monoclinic CuMg(SeO3)2 [C2/m], evaluated at temperature T = 300 K / DFT-r2SCAN / median v_g of heat-carrying phonons along the direction of lowest κ 1.4 km s⁻¹ / median heat-carrier lifetime in the least thermally conductive direction 15 ps
monoclinic Ba2VO(PO4)2 [C2/c], evaluated at temperature T = 300 K / r2SCAN+U / median v_g of heat-carrying phonons along the direction of lowest κ 1.7 km s⁻¹ / median heat-carrier lifetime in the least thermally conductive direction 3.0 ps
CaY2O4 [Pnma], at 300 K / DFT-r2SCAN / median v_g of heat-carrying phonons along the direction of lowest κ 2.4 km s⁻¹ / median heat-carrier lifetime in the least thermally conductive direction 8.7 ps
rhombohedral Mg3CoCl8 [R-3m], evaluated at temperature T = 300 K / r2SCAN+U+rVV10 / median v_g of heat-carrying phonons along the direction of lowest κ 1.6 km s⁻¹ / median heat-carrier lifetime in the least thermally conductive direction 18 ps